First-principles data

At the r²SCAN+rVV10 level, Al₃Ge₁₀P₃ in Pmm2 shows a bulk modulus K of 80 GPa. At the r2SCAN level, Fe₅CoB₂ in Pmn2₁ shows a bulk modulus K of 206 GPa. According to r2SCAN, Lu2CrTh3O12 in Cm has a bulk modulus K of 121 GPa. At the r2SCAN level, AcRh₃O₆ in C2/m shows a bulk modulus K of 138 GPa. At the r2SCAN level, Sr₈Mg₂NiPt in Imm2 shows a bulk modulus K of 22 GPa. At the r²SCAN+rVV10 level, CuZn10Mn13Te24 in C222 shows a bulk modulus K of 47 GPa. At the r²SCAN+rVV10 level, ZrSnSe₃ in R3̄ shows a bulk modulus K of 57 GPa. At the r2SCAN level, Lu2BeO4 in Pnma shows a bulk modulus K of 135 GPa. According to r2SCAN, CdSbAs in I2₁2₁2₁ has a bulk modulus K of 37 GPa. According to r2SCAN, Hf2CoCuSn2 in P-42c has a bulk modulus K of 131 GPa. At the r²SCAN+rVV10 level, AgAlP2S6 in P-31c shows a bulk modulus K of 35 GPa. At the r2SCAN level, CsKMgCl₄ in Pnma shows a bulk modulus K of 10 GPa. According to r2SCAN, Li₂CuBi in F4̄3m has a bulk modulus K of 49 GPa. At the r2SCAN level, ZrTaB4 in Immm shows a bulk modulus K of 279 GPa. According to r²SCAN+rVV10, Be₆PdPtTe₈ in Pmm2 has a bulk modulus K of 66 GPa. At the r2SCAN level, TiV₆O₈F₆ in C2/m shows a bulk modulus K of 116 GPa. At the r2SCAN level, RbTe2O6 in C2/m shows a bulk modulus K of 95 GPa. According to r2SCAN, TiW18O38 in P3 has a bulk modulus K of 236 GPa. According to r2SCAN, HfAl₄C₄ in P6₃mc has a bulk modulus K of 188 GPa. At the r²SCAN+U level, FeW₂O₆ in P1̄ shows a bulk modulus K of 193 GPa. At the r2SCAN level, Ba₂Ta₂O₇ in Cmcm shows a bulk modulus K of 109 GPa. According to r²SCAN+rVV10, GeSbTe in P3̄m1 has a bulk modulus K of 31 GPa. According to r2SCAN, ZnAlAsS in R3m has a bulk modulus K of 74 GPa. According to r²SCAN+U, InCr(BO₃)₂ in R3̄ has a bulk modulus K of 193 GPa.